Simulation summary

Formula & Symmetry & Case & Method & Remark & Result \\
\hline
La3TiO6 & Cmc21 & - & r²SCAN+U & the magnetic order is undecided & largest local moment 0.62 μ_B; magnetisation μ_0M 0.07 T; lowest energy among non-FM spin configurations, referenced to FM 0.0 meV per magnetic atom \\
Ru2B3 & P63/mmc & spin-orbit: if heavy & linear response in r²SCAN & - & λ 0.13 \\
CuAuBe2 & Fm-3m & (210) surface & r2SCAN & - & surface energy γ 1.6 J m-2 \\
Ir2B & P21/m & - & r2SCAN & - & net spin moment 0.0 μ_B/atom \\
(111)-oriented Zr5Pb2Te surface & Cmcm & - & r²SCAN+rVV10 & - & surface energy γ 1.4 J m-2 \\
Zn2AuInTe4 & I-4 & - & HSE06 & - & computed direct band gap 1.00 eV \\
Cd2GaF7 & P21/c & - & r2SCAN & - & ρ 6.04 g cm⁻³; energy relative to competing phases 31 meV per atom; cohesive energy per atom 3.74 eV per atom \\
BaAs2O6 & P-31m & - & r2SCAN & - & E_form -1.9 eV per atom \\
Al2CrV3O12 & C2/m & - & r²SCAN+U & the magnetic order is undecided & largest local moment 2.28 μ_B; magnetisation μ_0M 0.18 T; lowest energy among non-FM spin configurations, referenced to FM -0.1 meV per magnetic atom \\
ZnPd3O7 & R-3 & - & PBE0 & - & average volume per atom 12 Å3/atom \\
Ni3InGaGe & P-6m2 & - & r2SCAN & - & average volume per atom 15 Å3/atom \\
LiZnSn & F-43m & - & r²SCAN, from the optical spectrum & - & conduction-electron plasma energy 6.90 eV \\